HSE06 run on barium tungsten oxide (BaW2O7) [No. 187] finished: formation energy from the elements = -2.4 eV atom⁻¹
r2SCAN run on Na6O(SO3)(SO4) [No. 156] finished: formation energy from the elements = -1.8 eV atom⁻¹
HSEsol run on Sr2PdN2 [Cmc21] finished: formation energy from the elements = -0.4 eV atom⁻¹
r2SCAN run on Hf-Os-Cu-Be compound Hf3Os2CuBe [No. 107] finished: formation energy from the elements = -0.4 eV atom⁻¹